First-principles data

Q: What does r²SCAN with independent particles and HSE06's gap, at 589 nm give for MgB2H2F6 (space group P-3) (gap: HSE06, wavelength: 589, thickness: 500)?
A: The refractive index at 589 nm, if that lies below the direct gap is 1.35 and the birefringence at 589 nm, if that lies below the direct gap is 0.005.

Q: What does r²SCAN+rVV10 with independent particles and HSE06's gap, at 589 nm give for calcium beryllium zinc arsenide (Ca3Be4Zn2As6) (space group P-3m1) (gap: HSE06, wavelength: 589, thickness: 500)?
A: The refractive index at 589 nm, if that lies below the direct gap is 3.43 and the birefringence at 589 nm, if that lies below the direct gap is 0.164.

Task: estimate the r²SCAN with independent particles and HSE06's gap, at 589 nm result for double perovskite NbAlSr2O6 (gap: HSE06, wavelength: 589, thickness: 500).
Answer: refractive index at 589 nm, if that lies below the direct gap 2.09 and birefringence at 589 nm, if that lies below the direct gap 0.000

Task: estimate the r²SCAN+rVV10 with independent particles and HSE06's gap, at 589 nm result for Cd2PO5H (space group P-1) (gap: HSE06, wavelength: 589, thickness: 500).
Answer: refractive index at 589 nm, if that lies below the direct gap 1.72 and birefringence at 589 nm, if that lies below the direct gap 0.040